1. Pd<sub>3</sub>Se<sub>4</sub> (111) (space group Fd-3m): RPBE surface energy 0.32 J/m²
2. Ca5GeLaN2Sb (space group Pmmm, No. 47), (120) surface: r²SCAN surface energy 1.09 J/m²
3. Cu<sub>2</sub>CdSiTeSe<sub>3</sub> (11-2) (space group Cm): r²SCAN surface energy 0.41 J/m²
4. double perovskite Sr<sub>2</sub>ScSbO<sub>6</sub> (001) (space group P2<sub>1</sub>/c): r²SCAN surface energy 1.32 J/m²
5. YCuTe<sub>2</sub> (0001) (space group P3m1): r²SCAN+rVV10 (remark: may be polar) surface energy 0.41 J/m²
6. Sc<sub>5</sub>Ge<sub>4</sub> (100) (space group Pnma): r²SCAN+rVV10 surface energy 1.54 J/m²
7. Ga<sub>3</sub>SiCN<sub>3</sub> (10-10) (space group P3m1): r²SCAN (remark: may be polar) surface energy 2.11 J/m²
8. TiIr7 (space group Fm-3m), (331) surface: r²SCAN surface energy 2.95 J/m²
9. HgSnAs<sub>2</sub> (110) (space group I-42d): r²SCAN+rVV10 surface energy 0.59 J/m²
10. Na<sub>2</sub>BaSnS<sub>4</sub> (110) (space group I-42m): r²SCAN surface energy 0.41 J/m²
11. Ni2CuB (space group C2/m), (112) surface, no spin: RPBE surface energy 1.53 J/m²
12. HfTi<sub>2</sub> (0001) (space group P6/mmm): r²SCAN surface energy 2.17 J/m²
13. CaPdPb (110) (space group Pnma): r²SCAN+rVV10 surface energy 1.00 J/m²
14. Al2Ti7O15 (space group C2/m), (100) surface: r²SCAN surface energy 1.12 J/m²
15. Y<sub>2</sub>HfO<sub>5</sub> (110) (space group Cmcm): r²SCAN surface energy 0.89 J/m²
16. hcp yttrium (10-11) (space group P6<sub>3</sub>/mmc): r²SCAN surface energy 1.05 J/m²
17. delafossite silver aluminum oxide (01-12) (space group R-3m): r²SCAN surface energy 0.99 J/m²
18. Au2GeO3 (space group P212121), (110) surface: r²SCAN (remark: perhaps lowered by a distortion) surface energy 0.43 J/m²
19. CrCoPt2 (space group P4/mmm), (101) surface: r²SCAN surface energy 2.23 J/m²
20. ZnHfN<sub>2</sub> (10-12) (space group P3m1): r²SCAN surface energy 1.52 J/m²
21. Zr<sub>2</sub>Pd (310) (space group I4/mcm): r²SCAN+rVV10 surface energy 2.03 J/m²
22. ThIr<sub>2</sub>Si<sub>2</sub> (101) (space group P4/nmm): r²SCAN surface energy 1.90 J/m²
23. DyHf4O2N4 (space group Cmcm), (130) surface: r²SCAN surface energy 1.45 J/m²
24. serpentine Ni<sub>3</sub>Ge<sub>2</sub>O<sub>5</sub>(OH)<sub>4</sub> (10-13) (space group P31m): r²SCAN+U+rVV10 (remark: may be polar) surface energy 1.00 J/m²
25. Ta<sub>6</sub>Ga<sub>5</sub> (11-20) (space group P6<sub>3</sub>/mmc): r²SCAN surface energy 2.20 J/m²
26. SrSiTeO<sub>6</sub> (11-22) (space group P312): r²SCAN surface energy 1.05 J/m²
27. La<sub>2</sub>Cu<sub>2</sub>Sn (111) (space group Cmmm): r²SCAN surface energy 0.87 J/m²
28. Y<sub>2</sub>Zn<sub>3</sub> (170) (space group Cmcm): r²SCAN surface energy 1.14 J/m²
29. W3Cr (space group Fm-3m), (111) surface: r²SCAN surface energy 3.55 J/m²
30. Dy<sub>4</sub>Cu<sub>3</sub>Ga (111) (space group Im-3m): r²SCAN surface energy 1.32 J/m²
31. PbGa<sub>2</sub>O<sub>5</sub> (011) (space group Cmcm): r²SCAN surface energy 0.91 J/m²
32. ErPdGa2 (space group Cmcm), (041) surface: r²SCAN surface energy 1.40 J/m²